Simulation summary

According to WC, HgGa2Se4 (I-4) (on the lattice of HgGa2S4) has an electron band mass of 0.10 m₀.
At the AM05 level, Zn2HgS3 (P3m1, No. 156) shows a volume per atom of 21.8 Å³ per atom.